Simulation summary

- monoclinic ZrTiB (Cm, monoclinic): optB88-vdW (remark: doubtful: it includes the strain energy of another functional's geometry) energy relative to the composition-weighted average of Zr₂B and Ti₂B in their C2/m forms 49.91 meV atom⁻¹